{"formula": "clinoenstatite (MgSiO3)", "sg": "P21/c", "xc": "r2SCAN", "shear elastic modulus [GPa]": 58, "modulus of elasticity [GPa]": 150, "experiment": "MgSiO3 (bridgmanite (perovskite)): shear modulus 175 GPa (polycrystal, 298 K, Brillouin scattering); MgSiO3 (phase not stated): Young's modulus 90 GPa (ceramic)"}
{"formula": "Ti3TaGa2N2", "sg": "P3m1", "xc": "r2SCAN", "bulk modulus B_0 [GPa]": 185}
{"formula": "Zr5As2Te4", "sg": "C2/m", "xc": "r2SCAN+rVV10", "remark": "the magnetic order is undecided", "net magnetization [μB per atom]": 0.04}
{"formula": "PbMgO3", "sg": "R-3", "xc": "AFQMC on cohesion (against r2SCAN)", "cohesive energy correction ΔE_coh from AFQMC [eV/atom]": 0.11}
{"formula": "ScPt7Si2", "sg": "I4/mmm", "xc": "r2SCAN", "mean atomic volume [Å³/atom]": 15.6}
{"formula": "Cu2SiSe3", "sg": "Cc", "xc": "a photovoltaic cell's simulation (drift-diffusion, with HSE06's gap and AMSET on r2SCAN's bands)", "η_PV (520 nm laser illumination) [%]": 38.1, "fill factor (FF) under a 520 nm laser [%]": 84, "short-circuit current per unit incident power under 520 nm laser illumination [mA/W]": 412, "Voc (520 nm laser) [V]": 1.10}
{"formula": "In2TeSe(11-24) slab", "sg": "P-6m2", "xc": "r2SCAN+rVV10", "surface energy σ [J/m2]": 0.60}
{"formula": "CaMo2O4", "sg": "Fd-3m", "case": "double counting: following, bands: r2scan, kelvin: 600", "xc": "r2SCAN+DMFT at 600 K", "percentage of magnetic-ion-derived states at the poorer edge of the DMFT gap E_g, reported as 0 if E_g is zero or set by a wide band [%]": 85}
{"formula": "K2NiH5(201) slab", "sg": "P4/mmm", "case": "ISPIN = 1", "xc": "r2SCAN", "surface energy σ [J/m2]": 0.23}
{"formula": "Li3WO4", "sg": "P2/c", "xc": "HSE06", "computed smallest direct gap [eV]": 1.28}
{"formula": "Ti9C2N4", "sg": "P-3c1", "xc": "the RPA on the bulk modulus (on r2SCAN's orbitals)", "bulk modulus K calculated within the RPA [GPa]": 224}
{"formula": "Mg2Au3Ga", "sg": "P-3m1", "xc": "r2SCAN", "density [g/cm^3]": 11.43, "crystal binding energy relative to isolated atoms [eV/atom]": 3.20, "density of states at the Fermi energy [per eV per atom]": 0.25}
{"formula": "Cu4MnSe4", "sg": "I-42m", "case": "(103) surface", "xc": "r2SCAN", "surface energy σ [J/m2]": 0.44}
{"formula": "B20 manganese monosilicide(100) slab", "xc": "r2SCAN", "surface energy σ [J/m2]": 1.86}
{"formula": "Sr2CaMoO6", "sg": "P21/c", "xc": "r2SCAN", "ΔH_f [eV/atom]": -2.94}
{"formula": "MnRuAl2", "sg": "P4/mmm", "xc": "r2SCAN", "shear elastic modulus [GPa]": 90, "modulus of elasticity [GPa]": 228}